Calculated properties

* rhombohedral Al2 As1 Bi1 [R3m, #160]: r2SCAN calculated bandgap energy 0.00 eV